Ni6Zn2N (space group Fm-3m, no. 225) was studied in PET-OMat-S (machine-learned potential), where its formation energy equals -0.20 eV per atom.
CsHg2TlTe4 (space group I222, no. 23) was studied in PET-MAD-S 1.6+D3(BJ) (machine-learned potential), where its formation energy equals -0.43 eV per atom.
Ga4SeSTe4 (space group Cm, no. 8) was studied in DFT (PBEsol), where its formation energy equals -0.37 eV per atom.
rutile HfO2 (space group P4_2/mnm, no. 136) was studied in r2SCAN meta-GGA, where its formation energy equals -3.89 eV per atom. In the lab, HfO2 (phase not stated) shows a formation enthalpy of -271 kcal/mol, or -3.92 eV/atom (298 K).